the reaction Ru(Me-amd)(CO)2* → Ru(Me-amd)(CO)* + CO* on Ru(0001), Me-amd: N,N'-dimethylacetamidinate
functional: rev-vdW-DF2
remark: this method puts whole depositions too far uphill
reaction energy for separately adsorbed reactants and products: 0.04 eV

carbon-doped oxide (SiCOH) with one CH3 for every three Si (amorphous Si30C10O55H30 model), reaction Si-O + NH3 → Si-NH2 + H-O of one molecule with one Si-O bond, single typical site: bond length 1.62 Å, Si under attack with 4 O neighbors, departing O with 2 Si neighbors and a bond angle of 137°
functional: PBE0-D3(BJ) on r2SCAN+rVV10 geometries
remark: the same calculation in r2SCAN+rVV10 missed its lab check on reaction energies; the glass is a bond-switching model
E(product) − E(empty glass) − E(free molecule): 1.24 eV

breakup of surface-bound Ti(CH3CH(CH2)CH3)Br3 into TiBr3 and CH3CH(CH2)CH3 adsorbates on aluminum-terminated gamma-TiAl(110)
functional: optB88-vdW//rev-vdW-DF2
remark: this method puts whole depositions too far uphill
reaction energy for separately adsorbed reactants and products: 0.20 eV

the reaction SiI2CH3* → SiICH3* + I* on Si-terminated Mo3Si(110)
functional: RPBE//rev-vdW-DF2
remark: not checked against measurements
reaction energy for separately adsorbed reactants and products: -0.05 eV